{"compound": "α-cristobalite SiO2(101) with 4.9 single silanols per nm²", "system": "band of the symmetric N-C stretch of CH3 bonded to N (2 modes per cell) at the reacting site before the step O-Hf(C5H5)(NMe2)2* → O-HfH(C5H5)(NMe2)* + MeN=CH2 (earlier: HfCp(NMe2)3 binds at O-H and loses NMe2 as HNMe2), 1.6 nm² cell", "method": "r2SCAN+rVV10", "mean internuclear distance r of the bonds taking part in the stretch [angstrom]": 1.458, "axial component of the bond's Cartesian interatomic force constant [eV/Å²]": 19.3, "share of the assigned vibration in the band [%]": 76}